Computed values

hybrid DFT (HSE06) predicts that a sheet of InGaSe2 (+2% biaxial strain in its plane) (remark: doubtful) has an EA of 4.24 eV.